Q: What does PET-OMat-S (machine-learned potential) give for Y2ZrCo2 (Immm)?
A: The K0 is 86 GPa.

Task: estimate the PET-OMat-S (machine-learned potential) result for HfTi₅Ni₄Zn₂ (I4/mmm).
Answer: K0 137 GPa

Task: estimate the AM05 result for Ba₆SnGeO₂ (Fm-3m).
Answer: K0 41 GPa

Task: estimate the DFT (PBEsol) result for Ag5In4 (P-1).
Answer: K0 74 GPa

Task: estimate the DFT (r2SCAN) result for ZnCd₅O₆ (P31m).
Answer: K0 112 GPa

Q: What does DFT (PBEsol) give for AgSn₄Se₅ (I4/m)?
A: The K0 is 61 GPa.

Task: estimate the PET-MAD-S 1.6 (machine-learned potential) result for Ti₂CSb (P6₃/mmc).
Answer: K0 124 GPa

Task: estimate the PET-OMAD-S+D3(BJ) (machine-learned potential) result for Hf3PtSe8 (C2/m).
Answer: K0 41 GPa

Task: estimate the MACE-MPA-0 (machine-learned potential) result for Zr₂Pd₃PtSi₄ (C222).
Answer: K0 171 GPa

Q: What does DFT (PBEsol) give for LiGaS₂ (Cm)?
A: The K0 is 62 GPa.

Task: estimate the DFT (PBEsol) result for Ti₆RuCu₅ (Cmm2).
Answer: K0 151 GPa

Task: estimate the DFT (PBEsol) result for Ti₃TaNb₃C₇ (R3m).
Answer: K0 299 GPa

Task: estimate the MACE-MPA-0 (machine-learned potential) result for Zr₂CrWTa₄C₈ (P-1).
Answer: K0 315 GPa

Task: estimate the SevenNet-0 (machine-learned potential) result for Ag₂Al₇ (P-31m).
Answer: K0 76 GPa

Q: What does PET-OMat-S (machine-learned potential) give for FeCo4Ir7 (P2/m)?
A: The K0 is 217 GPa.

Task: estimate the DFT (PBEsol) result for RbMgMnCl6 (C2).
Answer: K0 18 GPa